Simulation summary

- Ba3IrO6 (C2/m): HSE06 hybrid DFT lattice parameter a 10.47 Å, lattice parameter b 6.077 Å, cell parameter along the c axis 6.298 Å, calculated density 6.947 g/cm^3, mean NN distance 2.146 Å, conventional-cell β 123.3 deg
- B19 TiPd, zirconium incorporated on the titanium sublattice, 1 of 16 replaced: r2SCAN meta-GGA lattice parameter a 4.580 Å, lattice parameter b 2.787 Å, cell parameter along the c axis 4.895 Å, average distance from the impurity site to the 12 nearest atoms 2.875 Å, change in average atomic volume 1.214 %
- Na2RaAs2 (I4/mmm): r2SCAN meta-GGA lattice parameter a 4.797 Å, cell parameter along the c axis 12.21 Å
- ordered Cd0.5Zn0.5O (Cmmm), antimony incorporated on the cadmium sublattice, 1 of 8 replaced: r2SCAN meta-GGA lattice parameter a 7.885 Å, lattice parameter b 8.708 Å, cell parameter along the c axis 3.376 Å, average distance from the impurity site to the 4 nearest atoms 2.272 Å, change in average atomic volume -0.389 %